N,N-dimethylaniline adsorbed on amorphous SiO2 with 4.1 OH per 100 Å² of surface (1.45 nm² cell) was studied in transition-state theory on ωB97M-V//r2SCAN+rVV10 (remark: not checked against measurements; one patch of a glass that a learned potential made; the slab has a lower form), where its Arrhenius activation energy of molecular desorption at 250 °C equals 1.00 eV, its decadic logarithm of the molecular desorption rate constant in s⁻¹ at 150 °C equals 5.7, its decadic logarithm of the molecular desorption rate constant in s⁻¹ at 250 °C equals 8.0, its decadic logarithm of the molecular desorption rate constant in s⁻¹ at 350 °C equals 9.5 and its decadic logarithm of the molecular desorption rate constant in s⁻¹ at 450 °C equals 10.6.
Tetrakis(dimethylamido)hafnium adsorbed on amorphous Si3N4 with 4.3 F and 4.3 NH per nm² (1.16 nm² cell) was studied in transition-state theory on rev-vdW-DF2//r2SCAN+rVV10 (remark: not checked against measurements; one patch of a glass that a learned potential made; the slab has a lower form), where its Arrhenius activation energy of molecular desorption at 250 °C equals 1.03 eV, its decadic logarithm of the molecular desorption rate constant in s⁻¹ at 150 °C equals 9.7 and its decadic logarithm of the molecular desorption rate constant in s⁻¹ at 250 °C equals 12.0.
Dichlorodimethylsilane adsorbed on amorphous Al2O3 with 7.2 OH per nm² (1.11 nm² cell) was studied in transition-state theory on HSE06-D3(BJ)//r2SCAN+rVV10 (remark: not checked against measurements; one patch of a glass that a learned potential made; the slab has a lower form), where its Arrhenius activation energy of molecular desorption at 250 °C equals 0.89 eV, its decadic logarithm of the molecular desorption rate constant in s⁻¹ at 150 °C equals 7.2, its decadic logarithm of the molecular desorption rate constant in s⁻¹ at 250 °C equals 9.3, its decadic logarithm of the molecular desorption rate constant in s⁻¹ at 350 °C equals 10.6 and its decadic logarithm of the molecular desorption rate constant in s⁻¹ at 450 °C equals 11.6.
Within transition-state theory on optB88-vdW//r2SCAN+rVV10, bis(cyclopentadienyl)dimethylhafnium adsorbed on a full inhibitor layer of pyridine (bound by pyridine → pyridine*; 2.5 per nm²) on clean (0001) surface of ruthenium (1.57 nm² cell) (remark: not checked against measurements; with estimated vibrations) is found to have an Arrhenius activation energy of molecular desorption at 250 °C of 0.78 eV, a decadic logarithm of the molecular desorption rate constant in s⁻¹ at 150 °C of 8.5, a decadic logarithm of the molecular desorption rate constant in s⁻¹ at 250 °C of 10.3 and a decadic logarithm of the molecular desorption rate constant in s⁻¹ at 350 °C of 11.5.
Methanethiol adsorbed on amorphous HfO2 with 6.7 OH per 100 Å² of surface (1.19 nm² cell) was studied in transition-state theory on rev-vdW-DF2//r2SCAN+rVV10 (remark: not checked against measurements; one patch of a glass that a learned potential made), where its Arrhenius activation energy of molecular desorption at 250 °C equals 0.64 eV, its decadic logarithm of the molecular desorption rate constant in s⁻¹ at 150 °C equals 8.8, its decadic logarithm of the molecular desorption rate constant in s⁻¹ at 250 °C equals 10.2, its decadic logarithm of the molecular desorption rate constant in s⁻¹ at 350 °C equals 11.2 and its decadic logarithm of the molecular desorption rate constant in s⁻¹ at 450 °C equals 11.9.
Within transition-state theory on rev-vdW-DF2//r2SCAN+rVV10, tricarbonyl(2,3-dimethylbutadiene)ruthenium adsorbed on a full inhibitor layer of bis(dimethylamino)dimethylsilane (bound by SiMe2(NMe2)2 → SiC4H12N* + C2H6N*; 1.1 per nm²), less one molecule per cell, on clean TiN(100) (1.78 nm² cell) (remark: not checked against measurements; with estimated vibrations) is found to have an Arrhenius activation energy of molecular desorption at 250 °C of 1.19 eV, a decadic logarithm of the molecular desorption rate constant in s⁻¹ at 150 °C of 6.2, a decadic logarithm of the molecular desorption rate constant in s⁻¹ at 250 °C of 8.9 and a decadic logarithm of the molecular desorption rate constant in s⁻¹ at 350 °C of 10.7.
Within transition-state theory on optB88-vdW//r2SCAN+rVV10, (cyclopentadienyl)tris(dimethylamido)hafnium adsorbed on a full inhibitor layer of C6H6 (bound by C6H6 → C6H5* + ½ H2; 2.7 per nm²) on clean (110) surface of tungsten (1.48 nm² cell) (remark: not checked against measurements; with estimated vibrations) is found to have an Arrhenius activation energy of molecular desorption at 250 °C of 0.94 eV, a decadic logarithm of the molecular desorption rate constant in s⁻¹ at 150 °C of 7.9, a decadic logarithm of the molecular desorption rate constant in s⁻¹ at 250 °C of 10.0 and a decadic logarithm of the molecular desorption rate constant in s⁻¹ at 350 °C of 11.5.
Mo(C6H6)2 adsorbed on amorphous Ta2O5 with 4.7 OH per 100 Å² of surface (1.27 nm² cell) was studied in transition-state theory on optB88-vdW//r2SCAN+rVV10 (remark: not checked against measurements; a structure isn't fully relaxed; one patch of a glass that a learned potential made; the slab has a lower form), where its Arrhenius activation energy of molecular desorption at 250 °C equals 1.16 eV, its decadic logarithm of the molecular desorption rate constant in s⁻¹ at 150 °C equals 3.0, its decadic logarithm of the molecular desorption rate constant in s⁻¹ at 250 °C equals 5.7, its decadic logarithm of the molecular desorption rate constant in s⁻¹ at 350 °C equals 7.4 and its decadic logarithm of the molecular desorption rate constant in s⁻¹ at 450 °C equals 8.7.
Within transition-state theory on HSE06-D3(BJ)//r2SCAN+rVV10, MoCl5 adsorbed on a full inhibitor layer of acetic acid (bound by AcOH + OH* → C2H3O2* + H2O; 5.6 per nm²), less one molecule per cell, on OH-covered Cu2O(100) (5.6 bridging OH per nm²), a model for native Cu oxide (1.43 nm² cell) (remark: not checked against measurements; with estimated vibrations) is found to have an Arrhenius activation energy of molecular desorption at 400 °C of 1.50 eV, a decadic logarithm of the molecular desorption rate constant in s⁻¹ at 250 °C of 3.2, a decadic logarithm of the molecular desorption rate constant in s⁻¹ at 400 °C of 6.4 and a decadic logarithm of the molecular desorption rate constant in s⁻¹ at 550 °C of 8.5.
Within transition-state theory on r2SCAN+rVV10, HfCl4 adsorbed on Mo(110), with half a layer of O in threefold hollows (2×1) (1.12 nm² cell) (remark: not checked against measurements) is found to have an Arrhenius activation energy of molecular desorption at 250 °C of 2.34 eV, a log10 A (s⁻¹), molecular desorption, 250 °C of 16.8, a decadic logarithm of the molecular desorption rate constant in s⁻¹ at 150 °C of -11.1, a decadic logarithm of the molecular desorption rate constant in s⁻¹ at 250 °C of -5.8, a decadic logarithm of the molecular desorption rate constant in s⁻¹ at 350 °C of -2.2 and a decadic logarithm of the molecular desorption rate constant in s⁻¹ at 450 °C of 0.4.
Within transition-state theory on r2SCAN+rVV10, H2O adsorbed on a full inhibitor layer of acetic acid (bound by AcOH + OH* → C2H3O2* + H2O; 4.5 per nm²) on hydroxylated monoclinic ZrO2(-111) with 4.5 bridging OH nm⁻² (1.33 nm² cell) (remark: this method missed its lab check on layers' densities and losses) is found to have an Arrhenius activation energy of molecular desorption at 250 °C of 1.12 eV, a log10 A (s⁻¹), molecular desorption, 250 °C of 16.4, a decadic logarithm of the molecular desorption rate constant in s⁻¹ at 150 °C of 3.1, a decadic logarithm of the molecular desorption rate constant in s⁻¹ at 250 °C of 5.6, a decadic logarithm of the molecular desorption rate constant in s⁻¹ at 350 °C of 7.3 and a decadic logarithm of the molecular desorption rate constant in s⁻¹ at 450 °C of 8.6.
Trichloro(cyclopentadienyl)hafnium adsorbed on AlN(0001) with 0.75 ML NH2 + 0.25 ML NH3 on the surface Al atoms (1.00 nm² cell) was studied in transition-state theory on r2SCAN+rVV10 (remark: not checked against measurements; the polar slab has an unscreened field), where its Arrhenius activation energy of molecular desorption at 250 °C equals 0.54 eV, its log10 A (s⁻¹), molecular desorption, 250 °C equals 17.5, its decadic logarithm of the molecular desorption rate constant in s⁻¹ at 150 °C equals 11.0, its decadic logarithm of the molecular desorption rate constant in s⁻¹ at 250 °C equals 12.3 and its decadic logarithm of the molecular desorption rate constant in s⁻¹ at 350 °C equals 13.1.